DFT results

- orthorhombic YbOs2Al10 [Cmcm]: r2SCAN permittivity at 633 nm (ε1) 14, permittivity at 633 nm (ε2) 26
- orthorhombic Zr6MnRu5 [Immm]: r2SCAN permittivity at 633 nm (ε1) 9.6, permittivity at 633 nm (ε2) 28
- orthorhombic MgRuB4 [Pbam]: r2SCAN permittivity at 633 nm (ε1) 7.8, permittivity at 633 nm (ε2) 16
- rhombohedral Sr3Pt7Si2 [R-3m]: r2SCAN permittivity at 633 nm (ε1) -7.9, permittivity at 633 nm (ε2) 12
- orthorhombic MgNiGe2 [Cmcm]: r2SCAN permittivity at 633 nm (ε1) -3.5, permittivity at 633 nm (ε2) 23
- Mg3Sc4S8 [C2/m]: r2SCAN permittivity at 633 nm (ε1) 2.9, permittivity at 633 nm (ε2) 0.99
- ZrOs2 [P63/mmc]: r2SCAN permittivity at 633 nm (ε1) -3.7, permittivity at 633 nm (ε2) 36
- orthorhombic La3Rh3Ga [Cmcm]: r2SCAN permittivity at 633 nm (ε1) 1.3, permittivity at 633 nm (ε2) 19
- orthorhombic Y2RhGe3 [Pmm2]: r2SCAN permittivity at 633 nm (ε1) 1.0, permittivity at 633 nm (ε2) 19
- tetragonal Ir2FeAl [P4/mmm]: r2SCAN permittivity at 633 nm (ε1) 14, permittivity at 633 nm (ε2) 20
- monoclinic Sr2NiGa2 [C2/m]: r2SCAN permittivity at 633 nm (ε1) -6.1, permittivity at 633 nm (ε2) 14
- Mg4Zn3In [P4/mmm]: r2SCAN permittivity at 633 nm (ε1) -19, permittivity at 633 nm (ε2) 9.2
- cubic Ba2PdScO6 [Fm-3m]: r2SCAN permittivity at 633 nm (ε1) 6.6, permittivity at 633 nm (ε2) 1.2
- orthorhombic La3Ni2Zn9 [Immm]: r2SCAN permittivity at 633 nm (ε1) -5.4, permittivity at 633 nm (ε2) 21
- monoclinic Sc3Ru2Si4 [C2/m]: r2SCAN permittivity at 633 nm (ε1) 4.1, permittivity at 633 nm (ε2) 17
- La2Pd3PtGe4 [P-4m2]: r2SCAN permittivity at 633 nm (ε1) -2.5, permittivity at 633 nm (ε2) 12